Simulation summary

r²SCAN gives amorphous Ge₂₂Te₃₉Se₃₉ (remark: a learned potential made the glass) a static dielectric constant ε_0 of 14.6. r²SCAN+rVV10 gives amorphous Si₀.₇Y₀.₁₆Mg₀.₁₄O₀.₄₁N₀.₉₁₃ (remark: a learned potential made the glass) a material density of 3.400 g cm⁻³, an E-modulus of 171 GPa, an average cation CN of 4.45, a bond length averaged over all bonds of 1.925 Å and a formation energy of -1.81 eV/atom. r²SCAN predicts that amorphous Co89B11 (remark: a learned potential made the glass) has a material density of 8.647 g cm⁻³, an average CN of 12.3, a bond length averaged over all bonds of 2.438 Å and a formation energy of 0.0796 eV/atom. r²SCAN predicts that amorphous 59.5SnO₂·14.3Ga₂O₃·21.4SiO₂·4.8Al₂O₃ (remark: a learned potential made the glass) has a static dielectric constant ε_0 of 12.3. r²SCAN with HSE06's shift predicts that amorphous Ge₅Te₈₅Se₁₀ (remark: a learned potential made the glass) has a n(1550 nm) of 4.709. r²SCAN+rVV10 gives amorphous C47Si27H26 at 1.965 g/cm³ (remark: a learned potential made the glass) an E-modulus of 121 GPa, a bond length averaged over all bonds of 1.840 Å, a formation energy of 0.184 eV/atom and a p of -2.9 GPa. r²SCAN predicts that amorphous Ge₂₄Sb₄₂Se₃₄ (remark: a learned potential made the glass) has a static dielectric constant ε_0 of 26.1. r²SCAN+rVV10 predicts that amorphous 83TiO₂·17PbO (remark: a learned potential made the glass) has a material density of 4.896 g cm⁻³, an E-modulus of 94.4 GPa, an average cation CN of 5.79, a bond length averaged over all bonds of 2.078 Å and a formation energy of -3.07 eV/atom. r²SCAN with HSE06's shift gives amorphous Si₅₆N₁₅H₂₉ (2.368 g/cm3) (remark: a learned potential made the glass; this method failed a lab check: refractive index) a n(633 nm) of 3.431. r²SCAN+rVV10 predicts that amorphous 37Ta₂O₅·63HfO₂ (remark: a learned potential made the glass) has a material density of 8.399 g cm⁻³, an E-modulus of 117 GPa, an average cation CN of 6.01, a bond length averaged over all bonds of 2.030 Å and a formation energy of -3.32 eV/atom. r²SCAN with HSE06's shift gives amorphous La₀.₈Mg₀.₁₂Sr₀.₀₈O₁.₂₇₈N₀.₀₈₂ (remark: a learned potential made the glass) a calculated optical band gap (Tauc) of 3.38 eV and a n(633 nm) of 2.099. r²SCAN predicts that amorphous 41.4SnO₂·40.2ZnO·18.3Al₂O₃ (remark: a learned potential made the glass) has a static dielectric constant ε_0 of 13.3. r²SCAN+rVV10 gives amorphous Hf40Al29Y17Si14 oxynitride with 37% N (remark: a learned potential made the glass) a material density of 6.370 g cm⁻³, an E-modulus of 141 GPa, an average cation CN of 5.15, a bond length averaged over all bonds of 2.050 Å and a formation energy of -2.72 eV/atom. r²SCAN with HSE06's shift predicts that amorphous As₃₁Te₂₉Se₄₀ (remark: a learned potential made the glass; this method failed a lab check: Tauc gap, between like materials) has a calculated optical band gap (Tauc) of 1.07 eV. r²SCAN with HSE06's shift predicts that amorphous Ge₃₇Te₂₄Se₃₉ (remark: a learned potential made the glass; this method failed a lab check: Tauc gap, between like materials) has a calculated optical band gap (Tauc) of 0.890 eV. r²SCAN predicts that amorphous Ge₃₂Te₃₆Se₃₂ (remark: a learned potential made the glass) has a static dielectric constant ε_0 of 16.8. r²SCAN with HSE06's shift gives amorphous Si61P25Al14 oxide (remark: a learned potential made the glass) a calculated optical band gap (Tauc) of 7.60 eV and a n(633 nm) of 1.464. r²SCAN with HSE06's shift predicts that amorphous 66GeO₂·21.6ZrO₂·9.3HfO₂·3.1Bi₂O₃ (remark: a learned potential made the glass) has a calculated optical band gap (Tauc) of 4.87 eV and a n(633 nm) of 1.857. r²SCAN with HSE06's shift gives amorphous 79.5SiO₂·13.6B₂O₃·6.8SrO (remark: a learned potential made the glass) a calculated optical band gap (Tauc) of 7.38 eV and a n(633 nm) of 1.464. r²SCAN gives amorphous 37.9La₂O₃·40SiO₂·22.1HfO₂ (remark: a learned potential made the glass) a static dielectric constant ε_0 of 17.1. r²SCAN predicts that amorphous W₇₀Al₃₀ (remark: a learned potential made the glass) has a material density of 14.27 g cm⁻³, an average CN of 12.5, a bond length averaged over all bonds of 2.828 Å and a formation energy of 0.234 eV/atom. r²SCAN+rVV10 predicts that amorphous 66.7SiO₂·22.7B₂O₃·10.7Al₂O₃ (remark: a learned potential made the glass) has a material density of 2.163 g cm⁻³, an E-modulus of 54.3 GPa, an average cation CN of 3.68, a bond length averaged over all bonds of 1.571 Å and a formation energy of -2.84 eV/atom. r²SCAN gives amorphous Si₀.₇Al₀.₂₄La₀.₀₆O₁.₄₃₉N₀.₂₇₄ (remark: a learned potential made the glass) a formation energy of -2.668 eV/atom. r²SCAN with HSE06's shift gives amorphous 70.1TiO₂·29.9La₂O₃ (remark: a learned potential made the glass) a calculated optical band gap (Tauc) of 4.46 eV and a n(633 nm) of 2.171.